First-principles data

formula & symmetry & method & atomic volume [Å3/atom] \\
\hline
ordered In$_{0.5}$Ga$_{0.5}$N & Pmc2$_1$, #26 & PET-OMAD-S (machine-learned potential) & 13 \\
HfZrTa2Sn2 & Fmm2 & DFT (r2SCAN) & 21 \\